Calculated properties

Cs2Pr2PaS6 [C2/m, monoclinic] was studied in HSE06 hybrid DFT (remark: 4f levels left out), where its theoretical direct band gap equals 1.82 eV.

Within HSE06 hybrid DFT, CsK2InO3 [C2/m, monoclinic] is found to have a theoretical direct band gap of 3.61 eV and a bandgap calculated with spin–orbit coupling (SOC) of 3.54 eV.